Calculated properties

transition-state theory on r2SCAN+rVV10 gives the reaction [C5H7O2]* + Hf(MeCp)2Me(OMe) → Me* + [C5H7O2]Hf(MeCp)2(OMe)* (Hf(MeCp)2Me(OMe) = methoxo(methyl)bis(methylcyclopentadienyl)hafnium) at a full inhibitor layer of acetylacetone (enol) (bound by Hacac → C5H7O2* + ½ H2; 2.7 per nm²) on bare W(110) (1.48 nm² cell, gas at 10 Pa) (remark: not checked against measurements; an unconfirmed saddle; with estimated vibrations) a log10 of the prefactor of the reaction from the adsorbed state in s⁻¹ (250 °C) of 9.7 and a log10 of the rate constant of the reaction from the adsorbed state in s⁻¹ (250 °C) of -17.1.
transition-state theory on r2SCAN+rVV10 gives the reaction C5HF6O2* + H2 → Hhfac + H* at a full inhibitor layer of hexafluoroacetylacetone (enol) (bound by Hhfac → C5HO2F6* + ½ H2; 2.5 per nm²) on clean Ru(0001) (supercell area 1.57 nm², p_gas = 10 Pa) (remark: this method missed its lab check on layers' densities and losses; the adsorbed molecule has a nearly broken bond; with estimated vibrations) a log10 of the prefactor of the reaction from the adsorbed state in s⁻¹ (250 °C) of 12.9 and a log10 of the rate constant of the reaction from the adsorbed state in s⁻¹ (250 °C) of 8.6.
transition-state theory on r2SCAN+rVV10 predicts that the reaction Hf(NMe2)4 → Hf(NMe2)3* + NMe2* (Hf(NMe2)4 = tetrakis(dimethylamido)hafnium) at a full inhibitor layer of 1-hexyne (bound by BuCCH → C6H9* + ½ H2; 6.1 per nm²), less one molecule per cell, on clean Cu(111) (supercell area 1.48 nm², p_gas = 10 Pa) (remark: not checked against measurements; a surface atom is drawn up, over an unknown barrier; from a constrained structure, not a true saddle; its electronic state is in doubt; the inhibitors move aside, over an unknown barrier; with estimated vibrations) has a log10 of the prefactor of the reaction from the adsorbed state in s⁻¹ (250 °C) of 9.9 and a log10 of the rate constant of the reaction from the adsorbed state in s⁻¹ (250 °C) of -33.1.
transition-state theory on r2SCAN+rVV10 gives the reaction [C6H4N3]* + HfCp(NMe2)3 → NMe2* + [C6H4N3]Hf(C5H5)(NMe2)2 (HfCp(NMe2)3 = (cyclopentadienyl)tris(dimethylamido)hafnium) at a full inhibitor layer of benzotriazole (bound by benzotriazole + OH* → C6H4N3* + H2O; 2.1 per nm²) on OH-terminated amorphous SiO₂ (4.1 OH nm⁻²) (supercell area 1.45 nm², p_gas = 10 Pa) (remark: not checked against measurements; an unconfirmed saddle; one patch of a glass that a learned potential made; the slab has a lower form; with estimated vibrations) a log10 of the prefactor of the reaction from the adsorbed state in s⁻¹ (250 °C) of 10.2 and a log10 of the rate constant of the reaction from the adsorbed state in s⁻¹ (250 °C) of -1.5.
transition-state theory on r2SCAN+rVV10 predicts that the reaction Mo(MeCp)(CO)2(NO) → Mo(MeCp)(CO)(NO)* + CO (Mo(MeCp)(CO)2(NO) = dicarbonyl(methylcyclopentadienyl)(nitrosyl)molybdenum) at a full inhibitor layer of acetic acid (bound by AcOH + NH2* → C2H3O2* + NH3; 4.3 per nm²), less one molecule per cell, on amorphous Si₃N₄ with surface densities of 4.3 NH₂ and 4.3 NH per nm² (supercell area 1.16 nm², p_gas = 10 Pa) (remark: not checked against measurements; its edge-sharing tetrahedra may be unusually reactive; one patch of a glass that a learned potential made; the slab has a lower form; with estimated vibrations) has a log10 of the prefactor of the reaction from the adsorbed state in s⁻¹ (250 °C) of 12.1 and a log10 of the rate constant of the reaction from the adsorbed state in s⁻¹ (250 °C) of -5.4.
transition-state theory on r2SCAN+rVV10 gives the reaction [C5H4N]* + Mo(PhEt)2 → [C5H4N]Mo(PhEt)* + PhEt (Mo(PhEt)2 = bis(ethylbenzene)molybdenum) at a full inhibitor layer of pyridine (bound by pyridine → C5H4N* + ½ H2; 4.5 per nm²), less one molecule per cell, on pristine TiN(100) (supercell area 1.78 nm², p_gas = 10 Pa) (remark: not checked against measurements; from a constrained structure, not a true saddle; with estimated vibrations) a log10 of the prefactor of the reaction from the adsorbed state in s⁻¹ (250 °C) of 12.8 and a log10 of the rate constant of the reaction from the adsorbed state in s⁻¹ (250 °C) of -11.1.
transition-state theory on r2SCAN+rVV10 gives the reaction MoCl5 → MoCl4* + Cl* at a full inhibitor layer of benzotriazole (bound by benzotriazole + OH* → C6H4N3* + H2O; 3.6 per nm²) on OH-terminated amorphous Al₂O₃ (7.2 OH nm⁻²) (supercell area 1.11 nm², p_gas = 10 Pa) (remark: not checked against measurements; a structure isn't fully relaxed; from a constrained structure, not a true saddle; one patch of a glass that a learned potential made; the slab has a lower form; the top may be a constrained point on the way into the layer; with estimated vibrations) a log10 of the prefactor of the reaction from the adsorbed state in s⁻¹ (400 °C) of 10.3 and a log10 of the rate constant of the reaction from the adsorbed state in s⁻¹ (400 °C) of -16.9.
transition-state theory on r2SCAN+rVV10 gives the reaction O-H* + HfCp2Cl2 → O-Hf(C5H5)2Cl* + HCl (HfCp2Cl2 = dichlorobis(cyclopentadienyl)hafnium) at a full inhibitor layer of aniline (bound by aniline + OH* → C6H6N* + H2O; 4.2 per nm²) on OH-terminated amorphous HfO₂ (6.7 OH nm⁻²) (supercell area 1.19 nm², p_gas = 10 Pa) (remark: not checked against measurements; from a constrained structure, not a true saddle; one patch of a glass that a learned potential made; with estimated vibrations) a log10 of the prefactor of the reaction from the adsorbed state in s⁻¹ (250 °C) of 13.4 and a log10 of the rate constant of the reaction from the adsorbed state in s⁻¹ (250 °C) of -29.2.
transition-state theory on r2SCAN+rVV10 gives the reaction RuCp2 → Ru(C5H5)* + C5H5* (RuCp2 = bis(cyclopentadienyl)ruthenium) on bare Mo(110) (1.12 nm² cell, gas at 10 Pa) (remark: this method missed its lab check on sticking probabilities; a higher saddle may lie on the way; crowded by its periodic images; the adsorbed molecule has a nearly broken bond; with estimated vibrations) a log10 of the prefactor of the reaction from the adsorbed state in s⁻¹ (250 °C) of 12.4 and a log10 of the rate constant of the reaction from the adsorbed state in s⁻¹ (250 °C) of 2.7.